First-principles data

Within LAK on r²SCAN geometries, a metal with a share of the trapped electrons at an O vacancy holding one H (charge -1; with two electrons trapped on metals) in a-InGaZnO4 cooled at a rate of 270 × 10¹² K/s (remark: such values missed their lab check; a learned potential made the glass; most sites may ionize in a larger cell; most sites include a lasting rearrangement of the glass; most sites are probably less stable than at charge +1) is found to have a site-averaged magnitude of the ⁶⁷Zn NMR quadrupolar coupling C_Q (11 such Zn sites) of 23.4 MHz, a lower end of the range of ⁶⁷Zn C_Q magnitudes across 11 sites occupied by zinc of 14.8 MHz, a highest absolute value of C_Q(⁶⁷Zn) across 11 Zn-occupied sites of 44.3 MHz and a ⁶⁷Zn NQCC (C_Q) magnitude scatter (1σ, N = 11 Zn sites) of 9.2 MHz. Within optB88-vdW//rev-vdW-DF2, the reaction Hf(CpH)(NH2)Cl2* → Hf(CpH)Cl2* + NH2* on Hf/N-terminated HfN(100) (remark: the same calculation in rev-vdW-DF2 missed its lab check) is found to have an activation barrier relative to the adsorbed reactant of 0.77 eV. Within hybrid DFT (HSE06), the copper-tin pair (CuZn–SnZn) in O1 Zn1 (q = +2, S = 1/2, approximately C1 symmetry) is found to have a total spin population on the Cu atoms of 0.78 electrons, a total spin population on the O atoms of 0.21 electrons, a total spin population on the Sn atoms of 0.00 electrons and a total spin population on the Zn atoms of 0.01 electrons. Within r²SCAN on r²SCAN+rVV10 geometries, a Zr atom (in Cl3Zr; bonded to 3 Cl, and to 2 O of the surface) of reacted ZrCl4 (split into Cl3Zr (on Al and O) and Cl (on Al)) on Al2O3 (amorphous, bare surface) (at a coverage of 0.90/nm²) (remark: one small patch, and a learned potential made the glass; other products may be lower) is found to have a ground-state Bader charge of Zr of 2.45 e, a Q_Bader of Zr (final state, incl. core-hole charge) of 2.41 e and a Bader electrons gained by the adsorbate upon core-hole creation (overestimates the charge transfer) of 0.40. The etch step (*O)2SiF2 + HF(g) + NH3(g) → (*O)SiF3 + *OH + NH3(g) (HF breaking the Si-O back bond, with NH3 as the proton's relay) on amorphous SiO2 slab with an areal density of 4.1 OH per nm² (site with one Si atom initially bonded to two F (1.58, 1.58 Å) and two O (1.59, 1.61 Å), 1.45 nm² surface cell) was studied in r²SCAN+rVV10 (remark: this method missed its lab check on barriers; a barrierless path may exist; a higher saddle may lie on the way; one patch of a glass that a learned potential made; one site of one small amorphous model; the reference surface relaxed to a lower form; the saddle covers only a later part of the step; the surface is metastable, as it has a lower form), where its activation barrier relative to the initial state equals 0.85 eV and its TS energy relative to separated reactants equals -1.15 eV. Ru (Fm-3m) (one-dimensional strain normal to (111), laterally clamped) was studied in DFT (r2SCAN) (remark: run without spin, though a magnetic state lies lower at the highest stress; past the first instability in r2SCAN), where its σ_true at 6% tensile strain equals 31.7 GPa, its σ_true at 9% tensile strain equals 41.8 GPa, its σ_true at 12% tensile strain equals 48.6 GPa, its σ_true at 15% tensile strain equals 52.6 GPa, its σ_true at 18% tensile strain equals 54.3 GPa and its σ_true at 21% tensile strain equals 54.3 GPa. V_O defect in the interface region of HfSiO4 on Si(001) (2.9 Å into amorphous HfSiO4 from interface 2, the lower (001) face of Si against HfSiO4, site bonded to 3 Hf) was studied in TASK (remark: one site in one model; a metastable level in HSE06; includes a wider rearrangement of the stack; the carrier is trapped on other atoms nearby; not converged with the cell's size; a lower structure may be missing; the same calculation in HSE06 missed its lab check), where its (+2/+1) charge transition level above the Si VBM equals 0.87 eV. the elementary step CH3CH2I* → CH3CHI* + H* on O-covered Mo(110) with 10.7 preadsorbed O atoms per nm² (supercell area of 1.12 nm²) was studied in r²SCAN+rVV10//rev-vdW-DF2 (remark: the same calculation in rev-vdW-DF2 missed its lab check on clean surfaces' barriers; the layer has a lower arrangement that the search missed; the layer rearranges into a higher form than its reference, and a lower one may exist; further bonds break past the saddle), where its activation barrier relative to the adsorbed reactant equals 1.18 eV. Within DFT (LDA), Ruddlesden-Popper-type Sr5Ti4O13 in which Sr is partly replaced by La and Na (2 and 2, respectively, per 2 formula units) (minimum-energy arrangement found, unstressed, space group P1, Ruddlesden-Popper parent axes a ≤ b) (remark: not checked against measurements; includes local shifts around the defects) is found to have a mean Ti polar displacement along the a axis of 0.002 angstrom, a mean Ti polar displacement ⟨ub⟩ of 0.002 angstrom and an average polar displacement of Ti along c of 0.008 angstrom. Within LAK on r²SCAN geometries, an O atom (bonded to 3 Ga; 2.87 Å from the defect) at an O vacancy holding one H (charge +1; as H on metal; the missing O was bonded to 1 In and 3 Ga; nearest metals Ga at 1.9 Å, Ga at 1.9 Å, Ga at 2.2 Å, In at 2.3 Å and Ga at 3.4 Å) in a-InGaO (In:Ga = 1:2) (remark: such values missed their lab check; a learned potential made the glass) is found to have a C_Q (e²qQ/h) of ¹⁷O of -4.65 MHz. Substitutional iridium on the cadmium site (IrCd) in cadmoselite (CdSe) was studied in r²SCAN+rVV10 with HSE06 band edges (remark: spin-orbit coupling matters here, and is left out; less sure for a partly filled d or f shell; a charge may not be stable), where its double donor level (+2/+1) above Ev equals 0.29 eV and its double donor level (+2/+1) below Ec equals 1.30 eV. The etch step (*Si)GeCl3 + *Ge-Cl → *Si + *Ge + GeCl4(g) (GeCl4 leaving, with a neighbour's Cl; once the site has reacted with 2 Cl2) on Si0.5Ge0.5(100)-(2×1), with one Cl on each dimer atom (at the Ge that starts bonded to Cl at 2.18, Cl at 2.18, Cl at 2.19, Cl at 2.78 and Si at 2.53 Å, whose 2.53 Å bond breaks, 1.22 nm² cell) was studied in RPBE//r²SCAN+rVV10 (remark: r2SCAN+rVV10 missed its lab check on barriers; a higher saddle may lie on the way; includes the strain of a crowded layer; may include the relief of strain in an etched pit; one random arrangement of the alloy; the saddle covers only a later part of the step; the saddle covers only part of the step), where its Ea,rev (from adsorbed products) equals 1.06 eV.